First-principles data

r2SCAN+rVV10 run on cubic SrCl2(110) on rhombohedral Sr2NI(0001) finished: work of separation per unit area = 0.187 J m⁻², shortest distance across the interface = 3.52 Å, interface dipole (ID) = 0.394 eV
HSE06 with spin-orbit coupling where it matters, over all directions run on BiMgZnInO6 in R3 finished: m_e* = 0.28 m_0
r2SCAN+rVV10 with HSE06 band edges run on tetragonal Ta2Si(101) on top of hexagonal AlN(10-10) (remark: this method failed a lab check: a barrier's change between two metals on one substrate) finished: n-type SBH = 2.59 eV, p-type SBH = 3.05 eV
r²SCAN run on C2NTa6 in P-31m finished: volumetric mass density = 15.26 g/cm³, decomposition energy (negative if stable) = 12 meV atom⁻¹, energy of cohesion = 8.33 eV per atom, D(E_F) = 0.28 per eV per atom
r2SCAN+rVV10 with HSE06 band edges run on I-4 Zr3Te(110) on F-43m BP(110) (remark: this method failed a lab check: a barrier's change between two metals on one substrate) finished: n-type SBH = 0.897 eV, p-type SBH = 1.05 eV
r2SCAN+rVV10 run on Fm-3m Ag(111) on Fm-3m CaF2(111) finished: shortest distance across the interface = 2.69 Å, interface dipole (ID) = 0.680 eV
r2SCAN+rVV10 run on hexagonal Cr2AlC(0001) on cubic CaS(100) (remark: this method failed a lab check: work of separation) finished: work of separation per unit area = 1.56 J m⁻²
r2SCAN+rVV10 run on trigonal TiSe2(0001) on cubic CaTe(100) finished: shortest distance across the interface = 3.33 Å, interface dipole (ID) = 0.838 eV
r2SCAN+rVV10 with HSE06 band edges run on orthorhombic FeAl3Si2(001) on top of orthorhombic SrHfO3(010) (remark: this method failed a lab check: a barrier's change between two metals on one substrate) finished: n-type SBH = 1.98 eV, p-type SBH = 3.77 eV
r2SCAN+rVV10 with HSE06 band edges run on cubic AlAs(110)/orthorhombic PdSe2(001) heterostructure finished: VBO (film relative to the substrate) = -0.345 eV, CBO (film relative to the substrate) = 0.965 eV
a dielectric-dependent hybrid+SOC run on interface of β-In0.25Ga1.75O3 with β-Al0.75Ga1.25O3, pseudomorphic on β-Ga2O3(010) (remark: this method failed a lab check: barrier for holes) finished: VBO (first layer relative to the second layer) = -0.0742 eV
r2SCAN+rVV10 with HSE06 band edges run on cubic CsF(100)/cubic NaBr(100) heterostructure finished: VBO (film relative to the substrate) = -2.81 eV, CBO (film relative to the substrate) = -0.804 eV
r2SCAN+rVV10 with HSE06 band edges run on marcasite-type NiSb2(110) on top of double perovskite Ca3WO6(10-1) (remark: this method failed a lab check: a barrier's change between two metals on one substrate) finished: n-type SBH = 1.87 eV, p-type SBH = 2.75 eV
r2SCAN+rVV10 run on face-centered cubic Pd(111) on CuAu-I-type MnPt(101) finished: work of separation per unit area = 4.18 J m⁻², shortest distance across the interface = 2.68 Å, junction contact potential = 0.330 eV
r2SCAN+rVV10 run on bct In(101) on cubic Rb2PtCl6(111) (remark: this method failed a lab check: work of separation) finished: work of separation per unit area = 0.404 J m⁻²
r2SCAN+rVV10 run on Fm-3m CaS(100) on Pnma SrZrO3(010) finished: work of separation per unit area = 1.69 J m⁻², shortest distance across the interface = 2.43 Å, interface dipole (ID) = 0.527 eV
r2SCAN+rVV10 run on Fm-3m NaCl(100) on P-3m1 CaZn2P2(10-11) finished: work of separation per unit area = 0.484 J m⁻², shortest distance across the interface = 2.83 Å, interface dipole (ID) = -0.609 eV
r2SCAN+rVV10 with HSE06 band edges run on P63/mmc BN(0001) on F-43m BP(110), fit 3 finished: VBO (film relative to the substrate) = -0.665 eV, CBO (film relative to the substrate) = 2.90 eV
r2SCAN+rVV10 run on Fm-3m TiN(100) on F-43m BP(100) finished: shortest distance across the interface = 1.46 Å, interface dipole (ID) = -1.84 eV
r2SCAN+rVV10 with HSE06 band edges run on cubic ZnSe(110)/monoclinic BaTi2O5(10-1) heterostructure finished: VBO (film relative to the substrate) = 1.91 eV, CBO (film relative to the substrate) = 0.679 eV
r²SCAN run on V2B in I4/mcm finished: compression modulus = 255 GPa
r2SCAN+rVV10 run on Fm-3m Cu(110) on R-3 ZnSnF6(01-12), fit 2 finished: shortest distance across the interface = 2.00 Å, interface dipole (ID) = -1.25 eV
r2SCAN+rVV10 with HSE06 band edges run on WSSe on WS2 (remark: this method failed a lab check: barrier for holes) finished: VBO (bottom layer relative to the top layer) = -0.607 eV
HSE06+SOC run on interface of In0.25Ga0.75Sb with In0.3125Al0.6875As, pseudomorphic on GaAs0.258Sb0.742(001) finished: CBO (second layer relative to the first layer) = 0.00733 eV, VBO (first layer relative to the second layer) = 1.00 eV, calculated bandgap of the first layer = 0.463 eV, calculated bandgap of the second layer = 1.47 eV